DFT results

According to rev-vdW-DF2, substitutional O on one Se site with an adjacent Se vacancy on the opposite side of free-standing monolayer 2H-WSe2 (remark: not checked against measurements) has an E^f[D^0] with O2 gas and solid Se as reservoirs of 0.66 eV.